Simulation summary

r2SCAN+rVV10 gives Co substituting for Ti at the coincidence interface of C54 TiSi2(001) with two sheets of graphene (one solute per 0.59 nm², 1:4 surface-cell ratio, relative rotation 0.1°, graphene under -2.8% and -3.4% strain, lattice constants a < b < c) (remark: the same calculation in r2SCAN missed its lab check; an idealized interface, with no sites tried inside the graphene; the fracture surfaces are metastable) a Rice-Wang ΔW_sep per solute, solute retained on the cleaved TiSi2 surface (< 0 embrittling) of -0.49 eV and a change in interfacial work of separation ΔW_sep per area, solute on the TiSi2 side after fracture of -0.13 J/m^2.

r2SCAN on r2SCAN+rVV10 geometries gives the reaction Ti-O + H2S → Ti-SH + H-O of one molecule with one Ti-O bond in TiO2 (amorphous) (minimum over the sampled bonds of this type) (remark: barely checked against measurements; a learned potential made the glass; probably about 0.2 eV too low, to judge by coupled cluster on molecules; the search is unsure in glasses with a metal; the molecule may have easier ways to react; the attacked bond doesn't fully break; includes a lasting rearrangement of the glass) a relative TS energy ΔETS (w.r.t. the gas-phase reactant and guest-free glass) of 1.19 eV.

RPBE on rescaled r2SCAN geometries predicts that iodine hopping between interstitial positions in OsAl (space group Pm-3m) (host Al pushed off its site and replaced by I in the relaxed initial state) (remark: not checked against measurements; the lowest interstitial has a host atom off its site, which may take a high barrier to reach; the small cell strains the interstitial, raising its energy; the small cell strains the saddle, raising its energy; reaching this path from the most stable site may cost more) has an Em (3D diffusion, without ZPE) of 0.91 eV and a ZPE-corrected 3D migration barrier (ZPE from r2SCAN) of 0.91 eV.

PW6B95-D3(BJ)//ωB97X-D3(BJ) predicts that the vapor-phase reaction between the acetylacetonato complex Ir(acac) and CH4 yielding IrH(acac)(CH3) (acac: acetylacetonate) (remark: the same calculation in ωB97M-V missed its lab check on activation energies) has a relative enthalpy ΔH of the singlet TS in step 2 of 2 at 298 K (separated reactants as zero) of -73.1 kJ/mol.

PBEsol on HSE06 geometries gives a pair made of substitutional silicon on the hafnium site and substitutional silicon on the hafnium site in hafnium oxide (space group Pca21) (q = +1, S = 1/2, approximately C1 symmetry) (remark: a lower, rearranged state exists; the electron may be partly the host's own) a spin population summed over all Hf atoms of -0.01 electrons, a spin population summed over all O atoms of 1.02 electrons and a spin population summed over all Si atoms of -0.01 electrons.

PBE0-D3(BJ)//ωB97X-D3(BJ) predicts that the vapor-phase reaction of (acetylacetonato)(1,5-cyclooctadiene)iridium with CH3OH yielding IrH(CH3O)(acac)(cod) (acac: acetylacetonate, cod: 1,5-cyclooctadiene) (remark: the same calculation in ωB97M-V missed its lab check on activation energies) has an enthalpy of activation at 298 K (singlet pathway, from separated reactants) of 128.2 kJ/mol.

r2SCAN with half a core hole predicts that an O atom (neighbours Ga at 1.80 Å (which has 4 O), Ga at 1.81 Å (4 O), Zn at 1.94 Å (4 O); 2.79 Å from the defect) at an O vacancy (charge +2; the missing O was bonded to 2 Ga and 1 Zn; nearest metals Zn at 2.2 Å, Ga at 2.7 Å, Ga at 3.3 Å, Ga at 3.5 Å and Zn at 3.5 Å) in non-crystalline Ga-Zn oxide of metal composition Ga:Zn = 2:1 (broadening = 1 eV, energy calibrated to expt. ZnO peak) (remark: not checked against measurements; a learned potential made the glass) has a cross section at the 1st of 2 maxima in the O K-edge NEXAFS spectrum of 1.59 Mb and a maximum cross-section σ_max of O K-edge absorption peak 2 of 2 of 0.71 Mb.

HSE06 on r2SCAN geometries predicts that an O atom (bonded to 4 In; 3.59 Å from the defect) at an O vacancy with one H 3.3 Å away (charge -1; as H on metal; the missing O was bonded to 3 In; the metals nearest to the vacant site are In at 1.4 Å, In at 1.9 Å, In at 2.3 Å, In at 3.1 Å and In at 3.8 Å) in a-In2O3 (remark: such values missed their lab check; a learned potential made the glass; metals trap two of the electrons, and in HSE06 such forms are almost never as stable as charge +1) has a NQCC C_Q for ¹⁷O of 2.58 MHz.